Simulation summary

Crystal  Case  Method  Remark  Result
bare Cu(111)  reaction HfCp(OMe)3 → Hf(C5H5)(OMe)2* + OMe* (HfCp(OMe)3 = (cyclopentadienyl)trimethoxohafnium) at a full inhibitor layer of aniline (bound by aniline → C6H6N* + ½ H2; 5.4 per nm²), 1.48 nm² cell, gas at 10 Pa  transition-state theory on optB88-vdW//r2SCAN+rVV10  not checked against measurements; a structure isn't fully relaxed; a surface atom is drawn up, over an unknown barrier; from a constrained structure, not a true saddle; the final products' energy is unknown; with estimated vibrations  log10 of the net turnover frequency in s⁻¹ at 150 °C, neglecting competing reactions -32.3; log10 of the net turnover frequency in s⁻¹ at 250 °C, neglecting competing reactions -26.9; log10 of the net turnover frequency in s⁻¹ at 350 °C, neglecting competing reactions -23.2
clean TiN(100)  reaction [C4H9S]* + MoO2(acac)2 → acac* + [C4H9S]MoO2(acac) (MoO2(acac)2 = bis(acetylacetonato)dioxomolybdenum) at a full inhibitor layer of butanethiol (bound by BuSH → C4H9S* + ½ H2; 5.6 per nm²), 1.78 nm² cell, gas at 10 Pa  transition-state theory on r2SCAN+rVV10  not checked against measurements; from a constrained structure, not a true saddle; its electronic state is in doubt; the final products' energy is unknown; the reference layer relaxed to a lower form; with estimated vibrations  log10 of the net turnover frequency in s⁻¹ at 150 °C, neglecting competing reactions -72.6; log10 of the net turnover frequency in s⁻¹ at 250 °C, neglecting competing reactions -59.8; log10 of the net turnover frequency in s⁻¹ at 350 °C, neglecting competing reactions -51.1
0.25 ML O(hcp)/Ru(0001) in the (2×2) phase  reaction [C4H9S]* + MoO2Cl2 → Cl* + [C4H9S]MoO2Cl at a full inhibitor layer of butanethiol (bound by BuSH → C4H9S* + ½ H2; 5.7 per nm²), 1.76 nm² cell, gas at 10 Pa  transition-state theory on rev-vdW-DF2//r2SCAN+rVV10  not checked against measurements; from a constrained structure, not a true saddle; the top may be a constrained point on the way into the layer; with estimated vibrations  log10 of the net turnover frequency in s⁻¹ at 250 °C, neglecting competing reactions -21.0; log10 of the net turnover frequency in s⁻¹ at 400 °C, neglecting competing reactions -16.3; log10 of the net turnover frequency in s⁻¹ at 550 °C, neglecting competing reactions -13.2
Rh(111) (clean surface)  reaction Ru(tmm)(CO)3 → C7H5O3Ru* + H* (by C-H scission; Ru(tmm)(CO)3 = tricarbonyl(trimethylenemethane)ruthenium) at a full inhibitor layer of (dimethylamino)trimethylsilane (bound by SiMe3(NMe2) → SiC5H14N* + ½ H2; 2.0 per nm²), 0.99 nm² cell, gas at 10 Pa  transition-state theory on optB88-vdW//r2SCAN+rVV10  not checked against measurements; assumes that the H is carried off; its electronic state is in doubt; r2SCAN+rVV10's magnetism here may be an artefact; with estimated vibrations  log10 of the net turnover frequency in s⁻¹ at 150 °C, neglecting competing reactions -5.1; log10 of the net turnover frequency in s⁻¹ at 250 °C, neglecting competing reactions -4.6; log10 of the net turnover frequency in s⁻¹ at 350 °C, neglecting competing reactions -4.2
Mo(110) (clean surface)  reaction Mo(CO)6 → Mo(CO)5* + CO* at a full inhibitor layer of hexanethiol (bound by HexSH → C6H13S* + ½ H2; 5.9 per nm²), 1.54 nm² cell, gas at 10 Pa  transition-state theory on optB88-vdW//r2SCAN+rVV10  not checked against measurements; a structure isn't fully relaxed; from a constrained structure, not a true saddle; the final products' energy is unknown; the inhibitors move aside, over an unknown barrier; the top may be a constrained point on the way into the layer; with estimated vibrations  log10 of the net turnover frequency in s⁻¹ at 150 °C, neglecting competing reactions -59.6; log10 of the net turnover frequency in s⁻¹ at 250 °C, neglecting competing reactions -48.3; log10 of the net turnover frequency in s⁻¹ at 350 °C, neglecting competing reactions -40.6
amorphous HfO2 with 6.7 OH per 100 Å² of surface  reaction [C6H5O3P]H* + HfCl4 → [C6H5O3P]HfCl3* + HCl at a full inhibitor layer of phenylphosphonic acid (bound by PhPO3H2 + OH* → PC6H5O3* + H* + H2O; 3.3 per nm²), less one molecule per cell,, 1.19 nm² cell, gas at 10 Pa  transition-state theory on r2SCAN+rVV10  not checked against measurements; one patch of a glass that a learned potential made; with estimated vibrations  log10 of the net turnover frequency in s⁻¹ at 150 °C, neglecting competing reactions 4.1; log10 of the net turnover frequency in s⁻¹ at 250 °C, neglecting competing reactions 4.1; log10 of the net turnover frequency in s⁻¹ at 350 °C, neglecting competing reactions 4.1
W(110) (clean surface)  reaction MoOCl4 → MoOCl3* + Cl* at a full inhibitor layer of butanethiol (bound by BuSH → C4H9S* + ½ H2; 6.1 per nm²), 1.48 nm² cell, gas at 10 Pa  transition-state theory on r2SCAN+rVV10  not checked against measurements; each molecule is taken to wait as the bound ion; from a constrained structure, not a true saddle; the adsorbed precursor is ionized, so this holds only at about one per cell; the inhibitors move aside, over an unknown barrier; the product can fall back, so it assumes a further step that takes 1 s; the top may be a constrained point on the way into the layer; with estimated vibrations  log10 of the net turnover frequency in s⁻¹ at 250 °C, neglecting competing reactions -10.6; log10 of the net turnover frequency in s⁻¹ at 400 °C, neglecting competing reactions -5.9; log10 of the net turnover frequency in s⁻¹ at 550 °C, neglecting competing reactions -6.6
amorphous Al2O3 with 7.2 OH per nm², carrying the product of O-H* + RuCpEt(CO)2 → O-RuEt(CO)2* + CpH  reaction RuEt(CO)2* + H2 → RuH(CO)2* + C2H6, 1.11 nm² cell, gas at 10 Pa  transition-state theory on HSE06-D3(BJ)//r2SCAN+rVV10  not checked against measurements; a higher saddle may lie on the way; one patch of a glass that a learned potential made; the precursor's own reaction is doubtful; the slab has a lower form  log10 of the net turnover frequency in s⁻¹ at 150 °C, neglecting competing reactions -3.3; log10 of the net turnover frequency in s⁻¹ at 250 °C, neglecting competing reactions -2.2; log10 of the net turnover frequency in s⁻¹ at 350 °C, neglecting competing reactions -1.5; log10 of the net turnover frequency in s⁻¹ at 450 °C, neglecting competing reactions -0.9
amorphous SiO2 with 4.1 OH per 100 Å² of surface  reaction O-[C3H9Si]* + Mn(iPr-amd)2 → O-Mn(iPr-amd)* + [C3H9Si]iPr-amd (Mn(iPr-amd)2 = bis(N,N'-diisopropylacetamidinato)manganese) at a full inhibitor layer of (dimethylamino)trimethylsilane (bound by SiMe3(NMe2) + H* → SiC3H9* + C2H7N; 2.8 per nm²), less one molecule per cell,, 1.45 nm² cell, gas at 10 Pa  transition-state theory on HSE06-D3(BJ)//r2SCAN+rVV10  not checked against measurements; a higher saddle may lie on the way; an unconfirmed saddle; crowded by its periodic images; one patch of a glass that a learned potential made; the slab has a lower form; with estimated vibrations  log10 of the net turnover frequency in s⁻¹ at 150 °C, neglecting competing reactions -33.0; log10 of the net turnover frequency in s⁻¹ at 250 °C, neglecting competing reactions -27.8; log10 of the net turnover frequency in s⁻¹ at 350 °C, neglecting competing reactions -24.3
β-Si3N4(0001) with 6.0 OH and 6.0 NH per nm², carrying the product of O-H* + Ru(cymene)(chd) → O-Ru(cymene)(chd·H)*  reaction Ru(cymene)(chd·H)* + H2 → RuH(cymene)* + chd·H2, 1.50 nm² cell, gas at 10 Pa  transition-state theory on rev-vdW-DF2//r2SCAN+rVV10  not checked against measurements; a lower path may exist; the saddle may be that of another motion; the slab has a lower form  log10 of the net turnover frequency in s⁻¹ at 150 °C, neglecting competing reactions -2.8; log10 of the net turnover frequency in s⁻¹ at 250 °C, neglecting competing reactions -1.3; log10 of the net turnover frequency in s⁻¹ at 350 °C, neglecting competing reactions -0.3; log10 of the net turnover frequency in s⁻¹ at 450 °C, neglecting competing reactions 0.5
Ge(100)-(2×1) with H-Ge-Ge-H surface dimers (one H per dimer atom)  reaction Ge-H* + SiHCl3 → Ge-Cl* + SiH2Cl2, 1.28 nm² cell, gas at 10 Pa  transition-state theory on HSE06-D3(BJ)//r2SCAN+rVV10  r2SCAN+rVV10 missed its lab check on sticking probabilities  log10 of the net turnover frequency in s⁻¹ at 150 °C, neglecting competing reactions -11.2; log10 of the net turnover frequency in s⁻¹ at 250 °C, neglecting competing reactions -9.0; log10 of the net turnover frequency in s⁻¹ at 350 °C, neglecting competing reactions -7.5; log10 of the net turnover frequency in s⁻¹ at 450 °C, neglecting competing reactions -6.3
Si(100)-(2×1), with one H on each dimer atom  reaction Si-H* + Mo(NtBu)2(NMe2)2 → Si-Mo(NtBu)2(NMe2)* + HNMe2 (Mo(NtBu)2(NMe2)2 = bis(tert-butylimido)bis(dimethylamido)molybdenum), 2.36 nm² cell, gas at 10 Pa  transition-state theory on ωB97M-V//r2SCAN+rVV10  r2SCAN+rVV10 missed its lab check on sticking probabilities; a higher saddle may lie on the way  log10 of the net turnover frequency in s⁻¹ at 150 °C, neglecting competing reactions -3.0; log10 of the net turnover frequency in s⁻¹ at 250 °C, neglecting competing reactions -2.9; log10 of the net turnover frequency in s⁻¹ at 350 °C, neglecting competing reactions -2.8; log10 of the net turnover frequency in s⁻¹ at 450 °C, neglecting competing reactions -2.7
2×1 reconstruction of the Si0.5Ge0.5 (100) surface terminated with one hydrogen per dimerized atom  reaction Si-H* + RuO4 → Si-(RuO4·H)*, 1.22 nm² cell, gas at 10 Pa  transition-state theory on optB88-vdW//r2SCAN+rVV10  r2SCAN+rVV10 missed its lab check on sticking probabilities; a lower, reacted state exists; one random arrangement of the alloy  log10 of the net turnover frequency in s⁻¹ at 150 °C, neglecting competing reactions 4.3; log10 of the net turnover frequency in s⁻¹ at 250 °C, neglecting competing reactions 4.2; log10 of the net turnover frequency in s⁻¹ at 350 °C, neglecting competing reactions 4.1; log10 of the net turnover frequency in s⁻¹ at 450 °C, neglecting competing reactions 3.9
wurtzite CoO(0001) with 5.7 bridging OH per nm² (a model of cobalt's native oxide)  reaction MoO2Cl2 → MoO2Cl* + Cl* at a full inhibitor layer of 3-hexyne (bound by hexyne + H* → C6H11*; 2.8 per nm²), 1.40 nm² cell, gas at 10 Pa  transition-state theory on optB88-vdW//r2SCAN+rVV10  not checked against measurements; from a constrained structure, not a true saddle; other bonds change too; the top may be a constrained point on the way into the layer; this method nearly closes the oxide's gap; with estimated vibrations  log10 of the net turnover frequency in s⁻¹ at 250 °C, neglecting competing reactions -8.6; log10 of the net turnover frequency in s⁻¹ at 400 °C, neglecting competing reactions -6.9; log10 of the net turnover frequency in s⁻¹ at 550 °C, neglecting competing reactions -6.6
Co(0001) (clean surface)  reaction CoCp(CO)2 → Co(C5H5)(CO)* + CO* (CoCp(CO)2 = dicarbonyl(cyclopentadienyl)cobalt) at a full inhibitor layer of aniline (bound by aniline → C6H6N* + ½ H2; 2.0 per nm²), 1.47 nm² cell, gas at 10 Pa  transition-state theory on rev-vdW-DF2//r2SCAN+rVV10  not checked against measurements; from a constrained structure, not a true saddle; the inhibitors move aside, over an unknown barrier; the top may be a constrained point on the way into the layer; with estimated vibrations  log10 of the net turnover frequency in s⁻¹ at 150 °C, neglecting competing reactions 1.2; log10 of the net turnover frequency in s⁻¹ at 250 °C, neglecting competing reactions 0.7; log10 of the net turnover frequency in s⁻¹ at 350 °C, neglecting competing reactions 0.4
amorphous MoO3 with an OH density of 4.1 nm⁻², as a model of native Mo oxide  reaction C2H3O2* + H2O → AcOH + OH* at a full inhibitor layer of acetic acid (bound by AcOH + OH* → C2H3O2* + H2O; 4.1 per nm²), 1.46 nm² cell, gas at 10 Pa  transition-state theory on rev-vdW-DF2//r2SCAN+rVV10  r2SCAN+rVV10 missed its lab check on layers' densities and losses; an upper limit; from a constrained structure, not a true saddle; one patch of a glass that a learned potential made; the loss may only thin the layer; with estimated vibrations  log10 of the net turnover frequency in s⁻¹ at 150 °C, neglecting competing reactions 0.7; log10 of the net turnover frequency in s⁻¹ at 250 °C, neglecting competing reactions 1.2; log10 of the net turnover frequency in s⁻¹ at 350 °C, neglecting competing reactions 1.5; log10 of the net turnover frequency in s⁻¹ at 450 °C, neglecting competing reactions 1.8